Simulation summary

Formula  Theory  Shortest bond from adsorbate Ir to surface Ir [Å]  Intra-adsorbate Ir–F bond length [Å]
IrF(ads) on Ir(211)  rev-vdW-DF2  2.57  1.89